Computed values

Si(110), with one H on each top Si atom versus amorphous HfO2 with 6.7 OH per nm², initial uptake of MoO2Cl2 with no inhibitor, partial pressure of the precursor: 10 Pa by transition-state theory on HSE06-D3(BJ)//r²SCAN+rVV10 (no better than guessing on published processes) (remark: r2SCAN+rVV10 missed its lab check on sticking probabilities; first steps on ideal surfaces, not a film's selectivity; one patch of a glass that a learned potential made; this approach missed its lab check on selectivity; uptake on H-terminated Si(110) is rough) => log10 of the uptake rate on H-terminated Si(110) over that on HfO2 (250 °C) -7.5, log10 of the uptake rate on H-terminated Si(110) over that on HfO2 (400 °C) -6.8, log10 of the uptake rate on H-terminated Si(110) over that on HfO2 (550 °C) -6.3